First-principles data

Q: What does r2SCAN on r2SCAN+rVV10 geometries give for a free-standing HfO2 slab (parent phase: tetragonal P42/nmc, orientation: (101), cation layers: 6) (indexed on a 3.6 × 3.6 × 5.2 Å cell, bare, doped with 2 Lu for Hf and 1 O vacancy per 45 Å² cell, dopants in the outermost cation layer) (remark: the same calculation in r2SCAN+rVV10 missed its lab check; the doped film is only metastable; includes the doped film's leaving its phase with the dopants in the middle)?
A: The segregation energy from the film's middle (negative if favorable) is -0.023 eV per Lu.